Simulation summary

PET-MAD-S 1.6 (machine-learned potential) run on monoclinic Sc5InN6 [C2/m] finished: arithmetic mean of the Voigt and Reuss shear moduli = 144.9 GPa, VRH Young's modulus = 347.2 GPa, polycrystalline Poisson's ratio ν (Hill average) = 0.198, longitudinal sound speed in the polycrystalline material = 8.692 km s⁻¹, polycrystalline transverse sound velocity = 5.332 km s⁻¹, Debye temperature ΘD from the average sound velocity = 776.2 K
PBE run on rhombohedral Hg2Zn3S4Se [R3m], (11-20) surface plane, 5.9 Å thick film (remark: doubtful: it includes the strain energy of another functional's geometry) finished: surface energy σ = 0.32 J/m²
MACE-MPA-0 (machine-learned potential) run on CdGeN2 [P3m1], (11-20) surface, 6.6 Å film finished: surface energy σ = 0.70 J/m²
PBE run on triclinic GeCSi10 [P1], neutral silicon self-interstitial, supercell of 48 atoms finished: largest host-atom relaxation distance = 1.081 Å
PBE+D3(BJ) run on monoclinic TaW3S8 [Cm], atomically thin sheet, thickness of 2 layers finished: workfunction = 5.72 eV
LDA run on monoclinic Ga2Ge2O7 [C2/c], (001) surface plane, 4.6 Å thick film finished: ionization potential (IP) = 7.08 eV
LDA run on tetragonal CuPt [P4/mmm], (110) surface plane, 9.8 Å thick film (remark: doubtful: it includes the strain energy of another functional's geometry) finished: surface energy σ = 2.27 J/m²
PBE run on orthorhombic NiSi (nickel monosilicide) [Pmmn] finished: DOS within ~0.2 eV of EF = 0.271 states/eV per atom, mean Fermi velocity ⟨vF⟩ = 5.742 10⁵ m/s
PBEsol run on orthorhombic CoNiGe2 [Pmc21], (010) surface plane, 5.9 Å thick film finished: surface energy σ = 2.13 J/m²
PET-MAD-S 1.6 (machine-learned potential) run on theta-tantalum nitride, (11-20) surface plane, 7.3 Å thick film finished: surface energy σ = 3.34 J/m²
PET-OMat-S (machine-learned potential) run on zircon-type lutetium orthovanadate [I41/amd], (110) surface plane, 7.4 Å thick film finished: surface energy σ = 0.77 J/m²
PW91 run on L12 PtNi3 [Pm-3m], (111) surface, 8.4 Å film finished: computed band gap = 0.00 eV
PET-OMat-S (machine-learned potential) run on orthorhombic IrWO5 [Amm2], (010) surface plane, 9.8 Å thick film finished: surface energy σ = 0.70 J/m²
PBE run on monoclinic Co2AlBi [P21], (001) surface plane, 5.0 Å thick film finished: surface energy σ = 0.74 J/m²
PBEsol run on LaLuTaAsO8 [Cm] finished: crystal density = 7.796 g cm⁻³, mean nearest-neighbor separation = 1.941 Å, a-axis length = 14.57 Å, unit-cell edge length b = 3.848 Å, unit cell dimension c = 5.303 Å, β angle of the conventional unit cell = 91.63 degrees
PET-MAD-S 1.6 (machine-learned potential) run on SiTe2, neutral Te vacancy in a sheet, 36-atom cell, Te-rich finished: formation energy = 0.14 eV
PBE run on rhombohedral lithium niobate [R3c], (11-20) surface plane, 10.4 Å thick film finished: ionization potential (IP) = 6.69 eV
PBE run on rhombohedral YAlO3 (yttrium orthoaluminate) [R-3c], (11-20) surface plane, 8.0 Å thick film finished: ionization potential (IP) = 6.36 eV
PBE run on trigonal MgAu2SiO4 [P-3m1], neutral magnesium antisite on the gold site, supercell of 32 atoms (remark: doubtful) finished: DOS within ~0.4 eV of EF = 0.313 states/eV per atom
r²SCAN run on tetragonal In2AlAs3 [I-4m2], (100) surface plane, 4.2 Å thick film finished: ionization potential (IP) = 5.42 eV
rev-vdW-DF2 run on CdI2-type iron(II) bromide, atomically thin sheet, thickness of 2 layers finished: mean nearest-neighbor separation = 2.602 Å, thickness t measured between outermost atomic centres = 9.242 Å, mean interlayer spacing ⟨d⟩ = 6.223 Å
vdW-DF-C09 run on B20 ruthenium monosilicide, neutral silicon antisite on the ruthenium site, supercell of 32 atoms (remark: doubtful) finished: total magnetization of the cell = 0.100 μ_B, highest spin moment of any atom = 0.010 μ_B
HSE06 run on Zr2TiSe6, neutral titanium monovacancy in a sheet, supercell of 36 atoms (remark: doubtful) finished: total magnetization of the cell = 0.000 μ_B
PBEsol run on Ga4Al3BN4As4 [P3m1], Se substituting for As (next to 3 Al and 1 Ga), 1 in 8 finished: a-axis length = 7.065 Å, unit cell dimension c = 5.789 Å, mean dopant–neighbour distance over the 4 closest atoms = 2.404 Å, relative change in volume per atom = 0.603 %
PBEsol run on orthorhombic NbWIr2O8 [Cmmm], neutral iridium monovacancy, supercell of 24 atoms finished: mean radial displacement of the defect's first coordination shell (positive outward) = 0.174 Å, largest host-atom relaxation distance = 0.248 Å
LDA run on monoclinic Sn3Ge6Se2S4Te3 [Cm] (remark: doubtful: it includes the strain energy of another functional's geometry) finished: ΔHf = -0.23 eV per atom
PET-OMAD-S (machine-learned potential) run on orthorhombic CaCuPt4 [Cmmm] finished: atomic volume = 17.1 A^3/atom
HSEsol run on orthorhombic TiGeO4 [Pmn21], (100) surface plane, 7.3 Å thick film finished: electron affinity = 3.98 eV
HSE06@PBE run on tetragonal GeSiO4 [P-421m], (100) surface plane, 8.6 Å thick film finished: computed minimum vertical band gap = 4.794 eV
PBEsol run on trigonal HgCd2S2Se [P3m1], (11-20) surface plane, 6.3 Å thick film finished: electron affinity = 4.35 eV
MACE-MPA-0 (machine-learned potential) run on rhombohedral Na2TaNbO6 [R3] finished: arithmetic mean of the Voigt and Reuss shear moduli = 57.57 GPa, VRH Young's modulus = 147.2 GPa, c11 = 208.3 GPa, c12 = 68.73 GPa, c13 = 64.07 GPa, c33 = 186.6 GPa
PBEsol run on hexagonal TiTaSi2 [P-6m2], neutral tantalum antisite on the titanium site, supercell of 36 atoms finished: DOS within ~0.4 eV of EF = 0.472 states/eV per atom